DFT results

Task: estimate the LDA result for NaZnSb [P4/nmm] (+1.5% biaxial strain in the (001) plane).
Answer: density of states within about 0.2 eV of the Fermi level 0.156 states/eV per atom, energy relative to the unstrained cell 2.733 meV/atom and mean in-plane stress, positive in tension 1.109 GPa

Q: What does GGA-PBEsol give for CaRuC [P4/nmm] (at 1.5 GPa)?
A: The density of states within about 0.2 eV of the Fermi level is 0.467 states/eV per atom.

Task: estimate the EV93 result for FePd2Se2 [Ibam].
Answer: density of states within about 0.2 eV of the Fermi level 0.429 states/eV per atom, spin polarisation near the Fermi level -12.86 % and largest spin moment on one atom 0.826 μB

Task: estimate the WC result for Ge₃Si₄C₃ [R3m] (remark: doubtful).
Answer: density of states within about 0.2 eV of the Fermi level 0.143 states/eV per atom

Q: What does r²SCAN+SOC give for ordered Mg₀.₅Zn₀.₅Pt₃ [Fm3̄m] (-2.4% biaxial strain in the (111) plane)?
A: The density of states within about 0.2 eV of the Fermi level is 0.828 states/eV per atom, the energy relative to the unstrained cell is 23.36 meV/atom and the mean in-plane stress, positive in tension is -11.19 GPa.

Q: What does OFR2 give for Zr₄TiC₄ [I4/m]?
A: The density of states within about 0.2 eV of the Fermi level is 0.299 states/eV per atom.

Task: estimate the r²SCAN result for RuCu₈ [I4/mmm].
Answer: density of states within about 0.2 eV of the Fermi level 0.635 states/eV per atom

Q: What does mBEEF give for GdTe₂ [P4/nmm] (-1% uniaxial strain along [001]) (remark: doubtful)?
A: The density of states within about 0.2 eV of the Fermi level is 0.195 states/eV per atom.

Task: estimate the r²SCAN result for ZrV₂SiC₄ [P3m1] (on the lattice of ZrMo2SiC4).
Answer: density of states within about 0.2 eV of the Fermi level 0.307 states/eV per atom, spin polarisation near the Fermi level 84.09 % and largest spin moment on one atom 1.092 μB

Q: What does GGA-PBEsol give for Pt₂In [P6₃/mmc] (at 15 GPa)?
A: The density of states within about 0.2 eV of the Fermi level is 0.293 states/eV per atom.

Q: What does HSE give for TaPd [P4/nmm] (+2% uniaxial strain along [100], other dimensions held)?
A: The density of states within about 0.2 eV of the Fermi level is 0.349 states/eV per atom and the mean Fermi velocity is 6.900 10⁵ m/s.

Task: estimate the vdW-DF3-opt1 result for TiNb3C2P2 [P3m1].
Answer: density of states within about 0.2 eV of the Fermi level 0.275 states/eV per atom

Q: What does BEEF-vdW give for Ti₂NbPt₃ [Amm2]?
A: The density of states within about 0.2 eV of the Fermi level is 0.845 states/eV per atom.

Task: estimate the AM05 result for Ba2FeBiO6 [Fm-3m] (remark: not the ground state).
Answer: density of states within about 0.2 eV of the Fermi level 0.175 states/eV per atom, spin polarisation near the Fermi level -85.39 % and largest spin moment on one atom 2.461 μB

Task: estimate the LDA result for ScPtCuIn [F4̄3m].
Answer: density of states within about 0.2 eV of the Fermi level 0.517 states/eV per atom and mean Fermi velocity 5.581 10⁵ m/s

Q: What does GGA-PBEsol give for NiPtSi₂ [Pmc2₁] (on the lattice of IrPtSi2)?
A: The density of states within about 0.2 eV of the Fermi level is 0.284 states/eV per atom, the shear modulus (Hill average) is 68.44 GPa, the Young's modulus (Hill average) is 173.0 GPa, the Poisson's ratio (Hill average) is 0.264, the longitudinal speed of sound in a polycrystal is 4.900 km/s and the transverse speed of sound in a polycrystal is 2.775 km/s.

Task: estimate the HSE result for SrAuAl₂Ge [I4mm] (at 1 GPa).
Answer: density of states within about 0.2 eV of the Fermi level 0.200 states/eV per atom

Q: What does SG4 give for Zr₂IrPd₃Si₄ [P4̄m2]?
A: The density of states within about 0.2 eV of the Fermi level is 0.281 states/eV per atom.

Task: estimate the r²SCAN result for Ca2IrNi3P4 [P-4m2].
Answer: density of states within about 0.2 eV of the Fermi level 0.550 states/eV per atom

Task: estimate the GGA-PBEsol result for Ti₅Mg₂ [C2/m] (+1.5% uniaxial strain along [010]).
Answer: density of states within about 0.2 eV of the Fermi level 1.292 states/eV per atom, energy relative to the unstrained cell 0.513 meV/atom and uniaxial stress, positive in tension 0.897 GPa

Q: What does N12 give for Ca₂ZnSb₂ [C2/m]?
A: The density of states within about 0.2 eV of the Fermi level is 0.218 states/eV per atom.

Task: estimate the PBEsol+D3(BJ) result for Zn₆NSbBi₂ [Fm3̄m] (remark: doubtful).
Answer: density of states within about 0.2 eV of the Fermi level 0.478 states/eV per atom

Q: What does SCAN give for ZrSi2 [P6422]?
A: The density of states within about 0.2 eV of the Fermi level is 0.407 states/eV per atom.

Q: What does r²SCAN give for W3Mo2Ru5 [P4/mmm] (on the lattice of Nb3Mo2Ru5)?
A: The density of states within about 0.2 eV of the Fermi level is 1.030 states/eV per atom.

Task: estimate the mBEEF result for TaSnS₂Se₂ [P3̄m1].
Answer: density of states within about 0.2 eV of the Fermi level 0.373 states/eV per atom

Q: What does r²SCAN give for La2Cu2AlInGa4 [Pmm2] (-0.75% biaxial strain in the (100) plane)?
A: The density of states within about 0.2 eV of the Fermi level is 0.268 states/eV per atom, the energy relative to the unstrained cell is 1.260 meV/atom and the mean in-plane stress, positive in tension is -1.362 GPa.

Q: What does LDA give for NiAl₃ [Pmmm]?
A: The density of states within about 0.2 eV of the Fermi level is 0.373 states/eV per atom and the mean Fermi velocity is 8.047 10⁵ m/s.

Q: What does vdW-DF2 give for Sr₄Ni₃As [Pmm2]?
A: The density of states within about 0.2 eV of the Fermi level is 0.582 states/eV per atom.

Task: estimate the GGA-PBEsol result for GdRhGa [Cmcm].
Answer: density of states within about 0.2 eV of the Fermi level 0.600 states/eV per atom, spin polarisation near the Fermi level 5.39 %, largest spin moment on one atom 6.851 μB and energy relative to the P-62m structure 24.88 meV/atom

Task: estimate the GGA-PBEsol result for Ti₂AuAg [I4/mmm].
Answer: density of states within about 0.2 eV of the Fermi level 1.245 states/eV per atom, mean Fermi velocity 3.855 10⁵ m/s and energy relative to the Pmma structure 92.42 meV/atom

Task: estimate the GGA-PBEsol result for MgHf4N5 [I4/m] (+1.5% uniaxial strain along [001], other dimensions held).
Answer: density of states within about 0.2 eV of the Fermi level 0.212 states/eV per atom, energy relative to the unstrained cell 4.338 meV/atom and uniaxial stress, positive in tension 8.280 GPa

Q: What does GGA-PBEsol give for Ca2IrO4 [I4/mmm]?
A: The density of states within about 0.2 eV of the Fermi level is 0.491 states/eV per atom, the shear modulus (Hill average) is 54.82 GPa, the Young's modulus (Hill average) is 147.9 GPa, the elastic constant C11 is 271.5 GPa, the elastic constant C12 is 157.4 GPa and the elastic constant C13 is 76.39 GPa.